Calculated properties

When aqueous [Sb(C2H3O2)2(OH)(H2O)] (seesaw, singlet, ligand bound by 2 carboxyl O; ligand, in any protonation state: acetate) is calculated with B3LYP-D4/C-PCM with no outer waters, the shortest Sb–O(carboxyl) bond length is 2.104 Å, the d$_{max}$(Sb–O_carboxyl) is 2.131 Å, the bond length R(Sb–OH) is 1.995 Å and the antimony–water bond length is 2.569 Å.